DFT results

crystal	space group	functional	largest principal refractive index at 633 nm
tetragonal Ba4 O10 Zr3	#139	r2SCAN with the gap of HSE06, with independent particles	2.06
orthorhombic B2 K1 O6 Ta1	#31	r2SCAN with the gap of HSE06, with independent particles	1.75